Relaxed structures from a DFT study of C on Al's site next to Si on Al's site in Al2O3 (R-3c)

They can include metastable forms, forms that only their symmetry keeps from distorting, and reference structures, such as a clean host or a free molecule. Many lattices were held, and may come from another functional. Learned potentials proposed many of the starting structures, and made any amorphous part.

A supercell with the defect (30 Al, 1 C, 48 O and 1 Si atoms, charge +1, net moment 1 μB), relaxed in r2SCAN:
80
Lattice="4.7596 8.2438 0 9.5191 0 0 4.7596 -2.7479 -8.6642" pbc="T T T"
Al 9.494 -0.015 -8.39
Al 14.28 -0.001 -8.425
Al 11.926 4.106 -8.391
Al 16.661 4.152 -8.391
O 5.693 -1.394 -7.593
O 10.392 -1.429 -7.572
O 7.83 -0.097 -7.614
O 12.607 -0.111 -7.593
O 10.232 1.473 -7.564
O 15.019 1.506 -7.593
O 12.829 2.707 -7.614
O 8.059 2.768 -7.565
O 10.269 4.003 -7.564
O 14.986 4.081 -7.572
O 12.701 5.592 -7.572
O 17.42 5.635 -7.614
Al 7.144 1.384 -6.737
Al 11.89 1.372 -6.737
Al 9.526 5.487 -6.737
Si 14.281 5.496 -6.55
Al 7.128 -1.36 -6.281
Al 11.919 -1.37 -6.281
Al 14.274 2.729 -6.281
Al 9.521 2.747 -6.235
O 8.79 -1.468 -5.586
O 13.537 4.222 -5.586
O 15.755 5.488 -5.586
O 4.05 -1.491 -5.422
O 6.407 0.128 -5.422
O 11.156 0.073 -5.392
O 8.587 1.375 -5.403
O 13.347 1.361 -5.421
O 11.178 2.624 -5.403
O 6.388 2.668 -5.392
O 8.799 4.243 -5.404
O 11.02 5.501 -5.391
Al 9.468 -0.094 -4.633
Al 4.761 0 -4.581
Al 12.008 4.124 -4.633
Al 7.086 4.214 -4.633
Al 7.134 1.397 -4.1
Al 11.883 1.357 -4.1
Al 9.544 5.49 -4.1
O 8.077 -0.018 -3.265
O 12.636 2.882 -3.264
O 7.847 5.38 -3.264
O 3.289 -0.02 -3.249
O 10.239 1.184 -3.239
O 5.479 1.285 -3.248
O 7.805 2.909 -3.24
O 10.514 4.152 -3.24
O 5.495 4.327 -3.221
O 12.898 5.444 -3.221
O 14.924 6.718 -3.221
O 10.273 6.981 -3.249
C 14.279 5.495 -2.995
Al 4.72 2.729 -2.368
Al 9.52 2.748 -2.432
Al 7.177 6.844 -2.368
Al 11.905 6.914 -2.368
Al 4.761 -0.001 -1.928
Al 9.496 0.042 -1.876
Al 7.19 4.122 -1.876
Al 11.876 4.079 -1.876
O 1.65 -0.139 -1.092
O 6.412 -0.1 -1.092
O 4.022 1.478 -1.092
O 8.768 1.517 -1.096
O 10.963 2.712 -1.095
O 6.198 2.763 -1.091
O 4.002 3.992 -1.05
O 8.831 4.013 -1.096
O 6.442 5.589 -1.051
O 11.196 5.617 -1.092
O 8.61 6.863 -1.092
O 13.359 6.905 -1.05
Al 2.387 1.358 -0.244
Al 7.124 1.376 -0.244
Al 4.761 5.495 -0.221
Al 9.531 5.509 -0.244

A supercell with the defect (30 Al, 1 C, 48 O and 1 Si atoms, charge +1, net moment 1 μB), relaxed in HSE06:
80
Lattice="4.7596 8.2438 0 9.5191 0 0 4.7596 -2.7479 -8.6642" pbc="T T T"
Al 9.493 -0.016 -8.388
Al 14.28 -0.001 -8.423
Al 11.927 4.106 -8.388
Al 16.659 4.153 -8.388
O 5.694 -1.395 -7.593
O 10.389 -1.433 -7.572
O 7.829 -0.098 -7.614
O 12.606 -0.112 -7.593
O 10.231 1.473 -7.565
O 15.019 1.507 -7.593
O 12.829 2.706 -7.615
O 8.058 2.769 -7.565
O 10.269 4.003 -7.565
O 14.984 4.086 -7.572
O 12.706 5.592 -7.572
O 17.42 5.636 -7.614
Al 7.144 1.384 -6.739
Al 11.89 1.372 -6.739
Al 9.527 5.487 -6.739
Si 14.281 5.496 -6.555
Al 7.129 -1.36 -6.281
Al 11.919 -1.371 -6.28
Al 14.274 2.73 -6.28
Al 9.521 2.747 -6.237
O 8.792 -1.47 -5.59
O 13.537 4.224 -5.59
O 15.754 5.487 -5.59
O 4.051 -1.492 -5.422
O 6.408 0.129 -5.422
O 11.154 0.072 -5.391
O 8.586 1.375 -5.404
O 13.346 1.361 -5.422
O 11.178 2.623 -5.405
O 6.387 2.669 -5.391
O 8.8 4.244 -5.405
O 11.022 5.5 -5.39
Al 9.465 -0.094 -4.636
Al 4.761 0 -4.583
Al 12.009 4.121 -4.636
Al 7.088 4.216 -4.636
Al 7.133 1.398 -4.1
Al 11.883 1.355 -4.1
Al 9.546 5.49 -4.1
O 8.078 -0.018 -3.266
O 12.635 2.883 -3.265
O 7.847 5.379 -3.266
O 3.288 -0.022 -3.249
O 10.239 1.183 -3.239
O 5.478 1.285 -3.249
O 7.804 2.91 -3.24
O 10.515 4.152 -3.24
O 5.489 4.336 -3.214
O 12.909 5.444 -3.214
O 14.92 6.708 -3.214
O 10.275 6.981 -3.249
C 14.279 5.495 -2.99
Al 4.719 2.73 -2.367
Al 9.52 2.748 -2.433
Al 7.176 6.842 -2.368
Al 11.907 6.915 -2.368
Al 4.761 -0.001 -1.928
Al 9.497 0.042 -1.875
Al 7.19 4.122 -1.874
Al 11.876 4.079 -1.875
O 1.651 -0.139 -1.092
O 6.413 -0.1 -1.093
O 4.021 1.478 -1.093
O 8.769 1.517 -1.096
O 10.963 2.712 -1.095
O 6.197 2.763 -1.091
O 8.832 4.013 -1.096
O 11.196 5.618 -1.092
O 8.61 6.863 -1.093
O 4 3.99 -1.048
O 6.445 5.589 -1.049
O 13.358 6.908 -1.048
Al 2.388 1.358 -0.246
Al 7.124 1.376 -0.246
Al 4.76 5.496 -0.227
Al 9.531 5.509 -0.246

A supercell with the defect (30 Al, 1 C, 48 O and 1 Si atoms, charge +1, net moment 1 μB), relaxed in PBEsol:
80
Lattice="4.7596 8.2438 0 9.5191 0 0 4.7596 -2.7479 -8.6642" pbc="T T T"
Al 9.494 -0.016 -8.387
Al 14.28 -0.001 -8.424
Al 11.927 4.107 -8.387
Al 16.659 4.152 -8.387
O 5.694 -1.395 -7.595
O 10.392 -1.433 -7.571
O 7.827 -0.098 -7.614
O 12.606 -0.112 -7.594
O 10.231 1.474 -7.565
O 15.02 1.507 -7.595
O 12.83 2.705 -7.615
O 8.06 2.769 -7.566
O 10.268 4.001 -7.565
O 14.983 4.083 -7.571
O 12.704 5.594 -7.571
O 17.42 5.638 -7.614
Al 7.145 1.385 -6.739
Al 11.889 1.372 -6.739
Al 9.527 5.486 -6.739
Si 14.28 5.496 -6.555
Al 7.128 -1.359 -6.279
Al 11.92 -1.37 -6.278
Al 14.274 2.729 -6.278
Al 9.521 2.747 -6.236
O 8.79 -1.471 -5.58
O 13.539 4.224 -5.58
O 15.753 5.489 -5.58
O 4.051 -1.492 -5.421
O 6.408 0.129 -5.422
O 11.158 0.075 -5.392
O 8.587 1.374 -5.402
O 13.346 1.361 -5.421
O 11.178 2.624 -5.403
O 6.388 2.665 -5.392
O 8.799 4.243 -5.403
O 11.018 5.502 -5.391
Al 9.469 -0.094 -4.633
Al 4.761 0 -4.583
Al 12.007 4.125 -4.633
Al 7.086 4.212 -4.633
Al 7.135 1.394 -4.098
Al 11.885 1.359 -4.098
Al 9.541 5.49 -4.098
O 8.078 -0.018 -3.265
O 12.636 2.883 -3.264
O 7.846 5.379 -3.264
O 3.29 -0.02 -3.25
O 10.238 1.18 -3.242
O 5.479 1.283 -3.249
O 7.803 2.912 -3.243
O 10.517 4.153 -3.243
O 5.493 4.333 -3.219
O 12.904 5.442 -3.219
O 14.92 6.714 -3.219
O 10.273 6.982 -3.249
C 14.279 5.495 -2.991
Al 4.723 2.731 -2.37
Al 9.52 2.748 -2.438
Al 7.174 6.845 -2.37
Al 11.905 6.911 -2.37
Al 4.761 -0.001 -1.926
Al 9.495 0.041 -1.875
Al 7.19 4.123 -1.874
Al 11.878 4.079 -1.875
O 1.65 -0.14 -1.091
O 6.412 -0.102 -1.091
O 4.024 1.479 -1.091
O 8.767 1.52 -1.099
O 10.961 2.709 -1.098
O 6.197 2.764 -1.091
O 8.835 4.012 -1.099
O 11.197 5.618 -1.092
O 8.609 6.864 -1.091
O 4.002 3.988 -1.049
O 6.445 5.591 -1.049
O 13.356 6.907 -1.048
Al 2.388 1.358 -0.247
Al 7.124 1.376 -0.246
Al 4.761 5.496 -0.233
Al 9.531 5.509 -0.247

A supercell with the defect (30 Al, 1 C, 48 O and 1 Si atoms, charge +1, net moment 1 μB), relaxed in RPBE:
80
Lattice="4.7596 8.2438 0 9.5191 0 0 4.7596 -2.7479 -8.6642" pbc="T T T"
Al 9.494 -0.017 -8.386
Al 14.28 -0.001 -8.424
Al 11.927 4.107 -8.387
Al 16.659 4.153 -8.387
O 5.689 -1.395 -7.595
O 10.389 -1.432 -7.571
O 7.829 -0.095 -7.613
O 12.608 -0.108 -7.594
O 10.233 1.47 -7.564
O 15.022 1.503 -7.594
O 12.826 2.705 -7.614
O 8.055 2.77 -7.565
O 10.271 4.005 -7.564
O 14.985 4.086 -7.571
O 12.706 5.59 -7.571
O 17.422 5.634 -7.614
Al 7.145 1.385 -6.738
Al 11.888 1.372 -6.738
Al 9.527 5.486 -6.738
Si 14.28 5.496 -6.551
Al 7.128 -1.36 -6.278
Al 11.92 -1.37 -6.277
Al 14.274 2.729 -6.278
Al 9.521 2.747 -6.236
O 8.788 -1.471 -5.575
O 13.54 4.222 -5.575
O 15.754 5.491 -5.575
O 4.049 -1.489 -5.421
O 6.406 0.125 -5.421
O 11.155 0.071 -5.391
O 8.591 1.375 -5.401
O 13.35 1.361 -5.42
O 11.176 2.628 -5.402
O 6.386 2.669 -5.391
O 8.797 4.239 -5.403
O 11.022 5.502 -5.39
Al 9.47 -0.094 -4.633
Al 4.761 0 -4.582
Al 12.007 4.125 -4.632
Al 7.086 4.212 -4.633
Al 7.136 1.394 -4.098
Al 11.885 1.359 -4.098
Al 9.541 5.49 -4.098
O 8.074 -0.018 -3.265
O 12.637 2.88 -3.265
O 7.848 5.383 -3.265
O 3.285 -0.02 -3.25
O 10.24 1.186 -3.242
O 5.481 1.288 -3.249
O 7.806 2.908 -3.243
O 10.512 4.152 -3.243
O 5.493 4.325 -3.23
O 12.898 5.447 -3.229
O 14.927 6.717 -3.23
O 10.275 6.977 -3.249
C 14.279 5.495 -2.991
Al 4.723 2.731 -2.37
Al 9.52 2.748 -2.44
Al 7.174 6.845 -2.371
Al 11.905 6.911 -2.371
Al 4.761 -0.001 -1.927
Al 9.495 0.042 -1.875
Al 7.191 4.123 -1.875
Al 11.876 4.078 -1.875
O 1.648 -0.138 -1.092
O 6.411 -0.098 -1.092
O 4.021 1.475 -1.092
O 8.764 1.517 -1.099
O 10.965 2.708 -1.098
O 6.2 2.765 -1.092
O 8.834 4.017 -1.099
O 11.196 5.615 -1.093
O 8.613 6.864 -1.092
O 3.999 3.992 -1.048
O 6.443 5.586 -1.049
O 13.361 6.908 -1.048
Al 2.387 1.357 -0.246
Al 7.124 1.377 -0.246
Al 4.761 5.496 -0.231
Al 9.532 5.509 -0.246
